Simulation summary

Compound & Symmetry & System & Functional & Remark & Surface energy [J/m2] \\
\hline
Zr4C2SbS & P-6m2 & (11-20) surface, 6.8 Å film & PBEsol & - & 2.15 \\
Ru$_{2}$Si (ruthenium silicide) & C2/m & (100)-oriented surface, 9.7 Å thin film & PET-OMAD-S (machine-learned potential) & - & 2.78 \\
CaPd$_{2}$Sn intermetallic & Pna2$_{1}$ & (100)-oriented surface, 11.2 Å thin film & MACE-MPA-0 (machine-learned potential) & - & 0.83 \\
InGa3P3Sb & P3m1 & (11-20) surface, 4.0 Å film & PET-OMat-S (machine-learned potential) & - & 0.39 \\
LaScNi$_{2}$Si$_{2}$ (lanthanum scandium nickel silicide) & P-3m1 & (11-20)-oriented surface, 4.1 Å thin film & HSE06 & doubtful: it includes the strain energy of another functional's geometry & 1.51 \\
BaMg2AuAg & I4mm & (100) surface, 4.5 Å film & HSEsol & doubtful: it includes the strain energy of another functional's geometry & 0.72 \\
UTcC$_{2}$ (uranium technetium carbide) & Pnma & (001)-oriented surface, 5.5 Å thin film & HSE06 & doubtful: it includes the strain energy of another functional's geometry & 2.88 \\
Zr$_{3}$N$_{2}$ (zirconium nitride) & R3m & (11-20)-oriented surface, 9.6 Å thin film & r2SCAN+SOC & doubtful: it includes the strain energy of another functional's geometry & 2.20 \\
TiNi2Cu & Pmmn & (001) surface, 4.4 Å film & HSE06 & doubtful: it includes the strain energy of another functional's geometry & 2.13 \\
Ag$_{6}$Al intermetallic & I4/mmm & (001)-oriented surface, 13.5 Å thin film & vdW-DF3-opt2 & doubtful: it includes the strain energy of another functional's geometry & 1.10 \\
Ba$_{3}$MgAg$_{2}$ intermetallic & P4/mmm & (110)-oriented surface, 11.4 Å thin film & PBEsol & - & 0.44 \\
Y2Hf2Ir3 & R-3m & (10-11) surface, 7.8 Å film & r2SCAN & - & 1.93 \\